Computed values

| compound | case | functional | remark | log₁₀ of the reaction probability per gas-surface collision at 300 °C, without blocking by the layer |
|---|---|---|---|---|
| dissociation of adsorbed CH₃OH into CH₃O* and H* on Ru(0001) bearing 1.3 hexafluoroacetylacetonate per nm² | 1.59 nm² cell, hfac: hexafluoroacetylacetonate | harmonic transition-state theory on r2SCAN+rVV10//rev-vdW-DF2 | the same calculation in rev-vdW-DF2 missed its lab check on clean surfaces' barriers; the barrier may be too high, as the path starts above the reactants' lowest state; any barrier to entering the layer is left out | -1.3 |
| surface step Rh(acac)3* → Rh(acac)2* + acac* on a slab of Rh(111) carrying 5.7 preadsorbed CO per nm² | 1.57 nm² cell, acac: acetylacetonate | harmonic transition-state theory on rev-vdW-DF2 | this method missed its lab check on clean surfaces' barriers; the saddle has no imaginary mode on a rigid slab; any barrier to entering the layer is left out; DFT didn't follow the whole path; may be too fast, as any rise to the separated fragments isn't counted | -1.3 |
| loss of one H atom from adsorbed CH₃CH₂OH to the Mo(110) surface, leaving CH₂CH₂OH* and H*, at a PF₃ precoverage of 3.6 per nm² | lateral cell area: 1.12 nm² | harmonic transition-state theory on RPBE//rev-vdW-DF2 | any barrier to entering the layer is left out | -10.3 |